Simulation summary

Calculations on a C atom (in C5H9N2, which has no bond to the surface; bonded to 3 H and N; C-N 1.46 Å) of reacted 1,3-dimethylimidazol-2-ylidene (turned into C5H9N2 (with H from the slab, with no bond to the surface)) on amorphous SiO2 slab with 2.1 –OSiMe3/nm² and 2.1 OH/nm² on its surface (θ = 0.69 nm⁻²) with r2SCAN ΔSCF on r2SCAN+rVV10 geometries (remark: its lab check passed, but had no case like this; one small patch, and a learned potential made the glass; the surface is metastable, as it has a lower form; other products may be lower) yield a core-level C 1s binding energy (from the vacuum level of the adsorbate-free surface, calibrated to one measured line) of 291.76 eV.